formula; symmetry; case; functional; lowest q = 0 optical phonon frequency ν_opt (minus sign if imaginary) [1/cm]
HfGeO4 (hafnium germanate); I-4m2; -; PET-OMat-S (machine-learned potential); 134.4
CsCl-type nickel monoaluminide; -; -2% [111] uniaxial strain; DFT-PBEsol; 298.7
Al3PAsSb; Imm2; -; rev-vdW-DF2; 72.95
MgSc2C2; P-6m2; (0001)-plane biaxial strain: +1%; DFT-PBE; 99.56